* Tl₅InI₆, 2D sheet: r²SCAN (remark: doubtful: it includes the strain energy of another functional's geometry) mixing energy relative to isostructural InI and TlI sheets 0.672 meV/atom